Computed values

- YVZr$_2$ [P3m1, no. 156]: GGA-PBE formation energy per atom 0.28 eV atom⁻¹
- Mn$_2$Rh$_2$SbPb$_3$ [Pm, no. 6]: vdW-DF2 near-Fermi-level density of states (DOS, window half-width ≈ 0.4 eV) 0.577 states/eV per atom, maximum local spin moment 3.525 μB
- NbSi3C4 [P3m1]: PET-MAD-S 1.6 (machine-learned potential) compression modulus 207 GPa
- LaYCo$_4$Au$_4$As$_4$ [Pm, no. 6]: GGA-PBEsol average volume per atom 16.7 A^3/atom
- Ba$_2$SrTi$_3$O$_9$ [Amm2, no. 38]: WC (remark: doubtful) orientationally averaged effective hole mass (harmonic average) 1.219 mₑ
- SnSi$_3$O$_8$ [P2/m, no. 10], Pm ordering: rigid-ion Morse (force field) relative energy E$_{rel}$ (reference: P2/m ordering) 0.000 meV per atom
- MgCu$_2$O$_3$ [P3m1, no. 156]: GGA-PBE maximum local spin moment 0.264 μB; vs observed: MgCu2O3 (Pmmn): ordered moment 0.32 μB (for Cu)
- Ga$_3$Se$_2$S, sheet: GGA-PBE formation energy per atom -0.61 eV atom⁻¹
- zinc blende boron phosphide [F$\bar{4}$3m, no. 216]: SevenNet-l3i5 (machine-learned potential) compression modulus 138 GPa; vs observed: bulk modulus 174 GPa (diamond-like)
- Al$_7$As$_4$Sb$_3$ [R3m, no. 160], -4.5% equibiaxial strain in (0001), other strain components zero: GGA-PBE calculated lowest direct bandgap 0.694 eV
- MgZnSe$_2$ [P3m1, no. 156], +0.8% (0001) biaxial strain: HSE calculated energy band gap 2.58 eV
- InGa$_2$P$_3$ [P3m1, no. 156], constrained to the InGa$_2$As$_3$ lattice: GGA-PBE stiffness matrix element C44 32.65 GPa, Poisson's ratio ν$_H$ in the Hill approximation 0.120, polycrystalline longitudinal sound velocity 4.636 km/s, v$_t$ (polycrystal) 3.047 km/s, Debye temperature derived from elastic moduli 336.7 K